monoclinic Ni6Cu4AlGa in C2/m, #12 | r2SCAN meta-GGA (remark: doubtful: it includes the strain energy of another functional's geometry) | E_mix (ref. Ni3Cu2Ga and Ni3Cu2Al, both P-3m1): -0.136 meV/atom